Ba3SiO5 (I4/mcm) was studied in r2SCAN meta-GGA, where its static dielectric constant κ equals 22.8.
Within r2SCAN+D3(BJ), Cs3RbTe2 (P-4m2) is found to have a static dielectric constant κ of 5.7.
Within DFT (PBEsol), Sr3SSe2 (P-3m1, #164) is found to have a static dielectric constant κ of 11.5.
Within DFT (PBEsol), wurtzite CdTe (remark: doubtful) is found to have a static dielectric constant κ of 11.4. Experiment gives CdTe (zincblende, F-43m) a static permittivity of 10.2 (300 K).
Cs3PS3 (R3m) was studied in r2SCAN+D4, where its static dielectric constant κ equals 8.5.
the magnesium cadmium zinc oxide Mg2CdZnO4 (P-42m, #111) was studied in DFT (PBEsol), where its static dielectric constant κ equals 8.0.
the scandium oxide Sc2O3 (Pbcn, #60) was studied in r2SCAN meta-GGA, where its static dielectric constant κ equals 23.4. Experiment gives Sc2O3 (bixbyite, Ia-3) a static permittivity of 14.
Within DFT (PBEsol), Lu2C3N6 (R32, #155) is found to have a static dielectric constant κ of 8.9.
CaCdOSe (P63mc, #186) was studied in SG4 (remark: doubtful), where its static dielectric constant κ equals 12.7.
the magnesium fluoride MgF2 (Fd-3m, #227) was studied in DFT (PBEsol), where its static dielectric constant κ equals 2.5. Experiment gives MgF2 (P42/mnm) a static permittivity of 5.5.
cubic GaN (+2.4% biaxial strain in the (110) plane) was studied in DFT (PBEsol), where its static dielectric constant κ equals 11.3. In the lab, unstrained GaN (zincblende, F-43m) shows a static permittivity of 9.4 (300 K).
Bi6O8S (R-3) was studied in r2SCAN meta-GGA, where its static dielectric constant κ equals 32.6.
Within DFT (PBEsol), the cesium potassium gold arsenide Cs3KAu2As2 (Pm, #6) (remark: doubtful) is found to have a static dielectric constant κ of 13.9.
Within r2SCAN+D3(BJ)-ATM, Cs2Rb2BeAsP (R3m, #160) (+1.5% biaxial strain in the (0001) plane) is found to have a static dielectric constant κ of 8.5.
Within DFT (PBEsol), Sr2ScO3H (I4mm, #107) (on the lattice of Sr2AlO3H) is found to have a static dielectric constant κ of 14.0.
InAl5N4As2 (R3) (+2.4% biaxial strain in the (0001) plane, other dimensions held) was studied in r2SCAN meta-GGA, where its static dielectric constant κ equals 13.3.
the beryllium cadmium zinc selenide Be3Cd2Zn2Se7 (R3m, #160) was studied in DFT (PBEsol) (remark: doubtful), where its static dielectric constant κ equals 9.9.
Within r2SCAN+D3(BJ), the magnesium hafnium oxide Mg2HfO4 (C2/m, #12) is found to have a static dielectric constant κ of 12.6.
Within DFT (PBEsol), the scandium sulfide Sc2S3 (C2/m, #12) (remark: doubtful) is found to have a static dielectric constant κ of 20.6.
Rb3SeO4H (P-43m, #215) (on the lattice of Cs3SeO4H) was studied in r2SCAN+D4, where its static dielectric constant κ equals 9.2.
Within DFT (PBEsol), the cesium potassium silver arsenide CsKAgAs (Ama2, #40) (remark: doubtful) is found to have a static dielectric constant κ of 13.1.
the strontium zinc cadmium fluoride SrZnCdF6 (P312, #149) (-1% biaxial strain in the (0001) plane) was studied in r2SCAN meta-GGA, where its static dielectric constant κ equals 8.1.
Within DFT (PBEsol), Sc2AsPO6 (R3m) is found to have a static dielectric constant κ of 9.8.
Within DFT (PBEsol), Tl2PdCl3Br (Amm2, #38) (-0.8% uniaxial strain along [001]) is found to have a static dielectric constant κ of 12.9.